Simulation summary

amorphous InGaZnO4 (cooled at 3 K/ps), O atom (bonded to 2 In and 2 Zn; 3.35 Å from the defect) at an O vacancy (charge +2; the missing O was bonded to 1 Ga and 2 Zn; nearest metals Ga at 2.0 Å, Zn at 2.1 Å, Zn at 2.7 Å, Ga at 3.1 Å and Ga at 3.1 Å) by HSE06 on r2SCAN geometries (remark: such values missed their lab check; a learned potential made the glass; the structure isn't a minimum in HSE06; includes a lasting rearrangement of the glass) → quadrupole coupling C_Q of ¹⁷O -2.51 MHz